First-principles data

According to RPBE ΔSCF on r2SCAN+rVV10 geometries, a surface Ni atom (bonded to H and 4 Si, and to Si of the adsorbate; 0.2 Å above the adsorbate-free surface's top heavy atom) beside intact adsorbed SiH3(NiPr2) on NiSi(010) (clean surface, Pnma indexing, b = shortest axis) (adsorbed at a surface density of 0.89 × 10¹⁴ per cm²) (remark: its lab check passed, but had no case like this; the thin slab distorts; the surface is metastable, as it has a lower form; its calibration, in a metal, may not carry over) has a Ni 2p3/2 core-electron binding energy (CEBE) from E_F on a scale anchored to one measured line of 853.78 eV. According to RPBE ΔSCF on r2SCAN+rVV10 geometries, a surface Ni atom (bonded to 6 Al and 4 Ni, and to C of the adsorbate; 0.1 Å below the adsorbate-free surface's top heavy atom; one of 2 alike) beside intact adsorbed CH2 on clean NiAl(110) slab (adsorbed at a surface density of 1.08 × 10¹⁴ per cm²) (remark: its lab check passed, but had no case like this) has a Ni 2p3/2 core-electron binding energy (CEBE) from E_F on a scale anchored to one measured line of 852.79 eV and a Ni 2p3/2 chemical shift referenced to the substrate's own Ni 2p3/2 line of -0.09 eV.